DFT results

At the DFT (PBEsol) level, Ca$_{3}$N$_{2}$ (space group P-3m1) shows a volume per atom of 16.9 Å³/atom.

According to SOGGA11, Mg$_{4}$Sc$_{4}$CoNi (space group Cmmm) has a volume per atom of 21.6 Å³/atom.